According to DFT-PBEsol, CaCdOS [P63mc] (uniaxial ε_[0001] = +1.5%, ε_⊥ = 0) has a conduction-band effective mass of 0.25 m₀.
According to mBJ, Zn5SeTe4 [Cm] has a conduction-band effective mass of 0.17 m₀.
According to EV93, CO2-III [Cmce] (at 2 GPa) has a conduction-band effective mass of 1.06 m₀.
At the DFT (r2SCAN) level, CsInMo2O8 [P-3m1] (uniaxial ε_[11-20] = +2.4%, ε_⊥ = 0) (remark: doubtful) shows a conduction-band effective mass of 2.74 m₀.
According to HSE06+D3(BJ), C10H10Cl4N2Pt [C2/m] has a conduction-band effective mass of 2.43 m₀.
At the GLLB-SC level, delafossite CuGaO2 [R-3m] shows a conduction-band effective mass of 0.44 m₀.
According to DFT (r2SCAN), Sn3Si2GeN8 [Cm] (at 10 GPa) has a conduction-band effective mass of 0.30 m₀.
At the DFT (r2SCAN) level, Ge4SSeTe2 [C2/m] (remark: doubtful: the gap is so narrow that the bands may be inverted) shows a conduction-band effective mass of 0.04 m₀.